Simulation summary

SCAN gives Fe₂Mn₃Ni₃ [P4̄m2, No. 115] (using the Fe₂Pt₃Ni₃ cell parameters) a net moment of 2.39 μB/atom.